Calculated properties

the study of adsorption in BEEF-vdW (on RPBE's structures) predicts that the (110) surface of B2 FeCo (slab: large) has a BEEF-vdW ensemble uncertainty in the H adsorption energy of 0.07 eV, a BEEF-vdW ensemble uncertainty in the Cl adsorption energy of 0.15 eV and a Bayesian error estimate (BEEF-vdW) for the difference in hydrogen and chlorine adsorption energies of 0.15 eV.
DFT-HSE06 gives perovskite YTiO3 (Pnma) a formation enthalpy of -3.43 eV atom⁻¹.
BEEF-vdW, on RPBE's structures predicts that the (112) surface of β-SrSi2 has an E_ads(H) from BEEF-vdW of -0.33 eV, an E_ads of CO (BEEF-vdW) of -0.43 eV and a ΔE_H* − ΔE_CO* (BEEF-vdW) of 0.10 eV.
DFT-HSE06 predicts that SmIO5 (C2/c) (remark: 4f levels left out) has a computed min. direct gap of 3.37 eV and a computed Eg (with SOC) of 3.18 eV.